{"compound": "hcp Y", "space_group": "P63/mmc", "method": "r2SCAN+D4", "local spin moment on Y [μ_B]": 0.41}